- MnIn(BF4)2 [P-3m1]: r²SCAN+U shifted to the HSE06 gap n at 589 nm 1.35
- K2PtCl4 [P4/mmm], Cl vacancy (V_Cl) diffusion, ion charge: -1, path: the easiest: HSE06 on a learned potential's paths diffusion barrier 0.49 eV
- WIrPt [Imm2], 193Ir Mössbauer effect: r²SCAN QS(Ir) 1.12 mm/s, Vzz at the Ir nucleus 6.97 ×10²¹ V/m², (Vxx − Vyy)/Vzz at the Ir site 0.49
- MnBrCl [C2/m]: r²SCAN + SOC m_orb(Mn) for M ∥ b 0.009 μB, manganese orbital moment m_orb for the [0.64 0 1] spin direction 0.009 μB